| Formula | Symmetry | Method | Cell volume per atom [Å3/atom] |
|---|---|---|---|
| Ti3V3Sb2 | Pmm2 | DFT-r2SCAN | 16.5 |
| Ba8Au2O | C2/m | r2SCAN+rVV10 | 44.4 |
| rhombohedral Ca2BiSbO6 | R-3, #148 | DFT-r2SCAN | 14.1 |
| rhombohedral Y8CP3Te4 | R-3m, #166 | r2SCAN+rVV10 | 24.9 |
| tetragonal Ca2Pd3AgSn4 | P-4m2, #115 | DFT-r2SCAN | 22.7 |
| tetragonal Sc4CoGa3 | P4/mmm, #123 | DFT-r2SCAN | 17.9 |
| tetragonal Ca2MgPt7P3 | I-4m2, #119 | DFT-r2SCAN | 16.8 |
| Mg30ZnAlO32 | P4/mmm | DFT-r2SCAN | 9.4 |